First-principles data

Crystal	Symmetry	Case	Theory	Shortest hydrogen-iron distance [Å]	d(H–nearest ideal Fe site) [Å]
elemental iron	Im3̄m	hydrogen interstitial defect (Hᵢ), FM, lowest-energy site, H coordinated by 4 Fe	RPBE	1.67	1.60